Calculated properties

Compound & Space group & Case & Functional & Lattice parameter a [Å] & c-axis length [Å] & Mean dopant–neighbour distance over the 12 closest atoms [Å] & per-atom volume change ΔV/V$_0$ [%] \\
\hline
Ru$_4$Pt & P6$_3$/mmc & Au incorporated on the Pt sublattice, doped with 16.7% gold & r2SCAN meta-GGA & 2.721 & 21.74 & 2.767 & 0.532 \\